HSE06 gives vanadium on the Zr site in monoclinic ZrO₂ in P2₁/c, #14 (charge -2, spin 3/2, about C1 symmetry, nucleus: V with 6 O at 2.05 to 2.30 Å, part of the defect and with the most spin) (remark: not checked against measurements) a CQ(⁵¹V) of 1.11 MHz and a quadrupole asymmetry parameter of 0.60.

DD-PBE0 on HSE06 geometries predicts that Mg on the Si site complexed with vanadium on the Si site in 4H-SiC (4H polytype, charge +1, spin 1, on the hexagonal site of Si and the quasi-cubic site of Si, about Cs symmetry, nucleus: V with 4 C at 1.82 to 1.97 Å, part of the defect, 3.82 Å from the atom with the most spin) (remark: not checked against measurements) has a CQ(⁵¹V) of 2.37 MHz.